Simulation summary

[r²SCAN+rVV10] Fm-3m BaF2(111) on Fm-3m TaC(100) (remark: an idealized interface; this method failed its lab check): inverse interface capacitance with relaxed ions = -2.1 m²/F, added equivalent oxide thickness with relaxed ions = -0.7 Å
[r²SCAN+rVV10] Pca21 ZrO2(100) on I4/mmm WSi2(001) (remark: carriers leaked into the film; an idealized interface; this method failed its lab check): inverse interface capacitance with relaxed ions = 0.3 m²/F, added equivalent oxide thickness with relaxed ions = 0.1 Å
[r²SCAN+rVV10] YOF(0001)/Pt(100) junction (remark: an idealized interface; this method failed its lab check): inverse interface capacitance with relaxed ions = 0.8 m²/F, added equivalent oxide thickness with relaxed ions = 0.3 Å
[r²SCAN+rVV10] CaF2(110)/ML MoS2 junction (remark: an idealized interface; this method failed its lab check): inverse interface capacitance with relaxed ions = 8.0 m²/F, added equivalent oxide thickness with relaxed ions = 2.8 Å